Computed values

Compound, Space group, Functional, Calculated band gap [eV]
Ba2CaCu2CdO6, P4/mmm, HSE06, 1.45